Computed values

near-interfacial H_i defect in an a-Al2O3/a-InGaZn4O7 stack, 3.9 Å into the amorphous Al2O3 from interface 1, bonded to 1 O at charge +1, bonded to 2 Al at charge -1 by TASK (remark: one site in one model; shallow levels aren't counted) => Fermi-level-independent charge state in the band gap of amorphous InGaZn4O7 1 e